Computed values

formula	space group	system	method	remark	result
Ir	Fm3̄m, no. 225	suspended (110)-oriented film, 0.68 nm in thickness,, 5 ML, T = 300 K, I ∥ [11̄0]	RPBE on rescaled r²SCAN geometries	not checked against measurements; functionals differ widely on its moments	ballistic conductance per width 14.6 G₀/nm; ballistic conductance per cross-sectional area 1.65 ×10¹⁵ S/m²; ratio to the bulk's ballistic conductance per area 0.827; ratio to the bulk's conductivity (at the same constant relaxation time) 0.541; share of the ballistic conductance in the majority spin channel 49 %
Cu	Fm3̄m, no. 225	suspended (110)-oriented film, 0.76 nm in thickness,, 6 atomic planes, ordered array of 5.5 F adatoms per nm² on the upper surface, at 300 K, current flow in the [11̄0] direction	RPBE on rescaled r²SCAN geometries	not checked against measurements	ballistic conductance per width 8.19 G₀/nm; ballistic conductance per cross-sectional area 0.814 ×10¹⁵ S/m²; ratio to the bulk's ballistic conductance per area 0.728; ratio to the bulk's conductivity (at the same constant relaxation time) 0.549; ratio to the clean film's ballistic conductance (along the same crystal direction) 0.657
WC	P-6m2	free-standing 4.12 nm thick (0001) film, 29 atomic layers, both faces W-terminated, 300 K, current along [1-100]	RPBE on rescaled r²SCAN geometries	not checked against measurements	ballistic conductance per width (Fermi level shifted by -0.2 eV) 21.0 G₀/nm; ballistic conductance per width (Fermi level shifted by -0.1 eV) 18.6 G₀/nm; ballistic conductance per width (Fermi level shifted by +0.1 eV) 14.2 G₀/nm; ballistic conductance per width (Fermi level shifted by +0.2 eV) 12.4 G₀/nm
Rh-Al compound RhAl	Pm3̄m, no. 221	suspended (110)-oriented film, 0.84 nm in thickness,, 4 ML, T = 300 K, I ∥ [11̄0]	PBEsol on rescaled r²SCAN geometries	not checked against measurements	ballistic conductance per width 4.75 G₀/nm; ballistic conductance per cross-sectional area 0.438 ×10¹⁵ S/m²; ratio to the bulk's ballistic conductance per area 1.04; ratio to the bulk's conductivity (at the same constant relaxation time) 0.815
Mo	Im3̄m, no. 229	suspended (110)-oriented film, 1.78 nm in thickness,, 8 atomic planes, ordered array of 7.1 H adatoms per nm² on the upper surface, at 300 K, current flow in the [001] direction	r2SCAN	not checked against measurements	ballistic conductance per width (Fermi level shifted by -0.2 eV) 24.7 G₀/nm; ballistic conductance per width (Fermi level shifted by -0.1 eV) 25.5 G₀/nm; ballistic conductance per width (Fermi level shifted by +0.1 eV) 25.9 G₀/nm; ballistic conductance per width (Fermi level shifted by +0.2 eV) 27.1 G₀/nm
tantalum phosphide (TaP)	I4₁md, no. 109	suspended (001)-oriented film, 0.57 nm in thickness,, 4 atomic planes, different top and bottom terminations (top: Ta), 300 K, current flow in the better-conducting in-plane ⟨100⟩ direction	PBEsol on rescaled r²SCAN geometries	not checked against measurements; functionals differ widely on its moments	ballistic conductance per width (Fermi level shifted by -0.2 eV) 6.51 G₀/nm; ballistic conductance per width (Fermi level shifted by -0.1 eV) 6.34 G₀/nm; ballistic conductance per width (Fermi level shifted by +0.1 eV) 4.98 G₀/nm; ballistic conductance per width (Fermi level shifted by +0.2 eV) 5.32 G₀/nm
tungsten silicide (WSi₂)	I4/mmm, no. 139	suspended (110)-oriented film, 0.68 nm in thickness,, 3 atomic planes, ordered array of 5.6 O adatoms per nm² on the upper surface, at 300 K, current flow in the [11̄1̄] direction	PBEsol on rescaled r²SCAN geometries	not checked against measurements	ballistic conductance per width (Fermi level shifted by -0.2 eV) 7.43 G₀/nm; ballistic conductance per width (Fermi level shifted by -0.1 eV) 7.37 G₀/nm; ballistic conductance per width (Fermi level shifted by +0.1 eV) 4.59 G₀/nm; ballistic conductance per width (Fermi level shifted by +0.2 eV) 3.90 G₀/nm
Os	P6₃/mmc, no. 194	suspended (0001)-oriented film, 0.43 nm in thickness,, 2 ML, T = 300 K, I ∥ [112̄0]	RPBE on rescaled r²SCAN geometries	not checked against measurements	ballistic conductance per width (Fermi level shifted by -0.2 eV) 7.76 G₀/nm; ballistic conductance per width (Fermi level shifted by -0.1 eV) 7.96 G₀/nm; ballistic conductance per width (Fermi level shifted by +0.1 eV) 9.84 G₀/nm; ballistic conductance per width (Fermi level shifted by +0.2 eV) 10.8 G₀/nm
molybdenum phosphide (MoP)	P6̄m2, no. 187	suspended (112̄0)-oriented film, 0.49 nm in thickness,, 3 ML, T = 300 K, I ∥ [11̄00]	RPBE on rescaled r²SCAN geometries	not checked against measurements	ballistic conductance per width (Fermi level shifted by -0.2 eV) 2.21 G₀/nm; ballistic conductance per width (Fermi level shifted by -0.1 eV) 1.96 G₀/nm; ballistic conductance per width (Fermi level shifted by +0.1 eV) 2.34 G₀/nm; ballistic conductance per width (Fermi level shifted by +0.2 eV) 2.01 G₀/nm
Ni-Al compound NiAl	Pm3̄m, no. 221	suspended (100)-oriented film, 0.72 nm in thickness,, conduction along [010] at 300 K, ordered array of 6.1 oxygen adatoms per nm² on the upper face of 5 atomic layers ending in aluminum on both sides	RPBE on rescaled r²SCAN geometries	not checked against measurements	ballistic conductance per width 7.62 G₀/nm; ballistic conductance per cross-sectional area 0.810 ×10¹⁵ S/m²; ratio to the bulk's ballistic conductance per area 0.839; ratio to the bulk's conductivity (at the same constant relaxation time) 0.583
Co	Fm3̄m, no. 225	suspended (110)-oriented film, 0.73 nm in thickness,, 6 ML, T = 300 K, I ∥ [001]	r²SCAN on rescaled PBEsol geometries	not checked against measurements	ballistic conductance per width 11.4 G₀/nm; ballistic conductance per cross-sectional area 1.18 ×10¹⁵ S/m²; ratio to the bulk's ballistic conductance per area 0.940; ratio to the bulk's conductivity (at the same constant relaxation time) 0.747; share of the ballistic conductance in the majority spin channel 43 %
CoAl	Pm-3m	free-standing 0.73 nm thick (111) film, 9 atomic layers, both faces Al-terminated, 300 K, current along [10-1]	PBEsol	not checked against measurements	ballistic conductance per width (Fermi level shifted by -0.2 eV) 8.20 G₀/nm; ballistic conductance per width (Fermi level shifted by -0.1 eV) 7.52 G₀/nm; ballistic conductance per width (Fermi level shifted by +0.1 eV) 6.40 G₀/nm; ballistic conductance per width (Fermi level shifted by +0.2 eV) 5.91 G₀/nm